Computed values

r2SCAN+rVV10 run on clean Ru(0001), reaction OctPO3H2 → C8H18O3P* + H* (by C-H scission; OctPO3H2 = octylphosphonic acid), simulation cell cross-section 1.57 nm² (remark: crowded by its periodic images) finished: d_TS(C–H) of the bond cleaved in the reaction = 1.41 Å, lower limit of the transition-state imaginary frequency = 868 cm^-1
r2SCAN+rVV10 run on clean Pt(111), reaction C2H5O* → C2H4O + H* at a full inhibitor layer of ethanol (bound by EtOH → C2H5O* + ½ H2; 4.2 per nm²), simulation cell cross-section 1.67 nm² (remark: other bonds change too) finished: d_TS(C–H) of the bond cleaved in the reaction = 1.52 Å, d_TS(C–Pt) of the bond cleaved in the reaction = 3.04 Å, lower limit of the transition-state imaginary frequency = 352 cm^-1, zero-point energy change from the reactant state to the transition state = -0.18 eV
r2SCAN+rVV10 run on clean Mo(110), reaction NMe3 → C3H8N* + H* (by C-H scission; NMe3 = trimethylamine), simulation cell cross-section 1.12 nm² finished: d_TS(C–H) of the bond cleaved in the reaction = 1.49 Å, lower limit of the transition-state imaginary frequency = 1175 cm^-1, ZPE correction to E_TS (reference: separated reactants) = -0.14 eV
r2SCAN+rVV10 run on (2×1)-O/W(110) with 1/2 ML of O at 3-fold sites, reaction Hf(NEtMe)4 → C12H31HfN4* + H* (by C-H scission, on the surface's metal atoms; Hf(NEtMe)4 = tetrakis(ethylmethylamido)hafnium), simulation cell cross-section 1.13 nm² (remark: crowded by its periodic images) finished: d_TS(C–H) of the bond cleaved in the reaction = 1.47 Å, lower limit of the transition-state imaginary frequency = 747 cm^-1
r2SCAN+rVV10 run on clean Cu(111), reaction CF3C2H4SH → C3H4F3S* + H* (by C-H scission), simulation cell cross-section 0.88 nm² finished: d_TS(C–H) of the bond cleaved in the reaction = 1.69 Å, lower limit of the transition-state imaginary frequency = 1035 cm^-1
r2SCAN+rVV10 run on rebonded SB step model of otherwise clean Si(001)-(2 × 1), reaction CH3* + H* → CH4(g) (recombinative desorption) at two neighbouring rebonded atoms at a step's foot (Si-CH3 and Si-H), periodic surface cell, 4.73 nm² (remark: its electronic state is in doubt; the steps were kept buckled, though a level form with spins is lower in some methods) finished: d(C–H) at the TS (bond formed) = 1.34 Å, d(Si–C) at the TS (bond cleaved) = 2.15 Å, d(Si–H) at the TS (bond cleaved) = 1.99 Å, lower bound on the TS imaginary frequency = 1190 cm^-1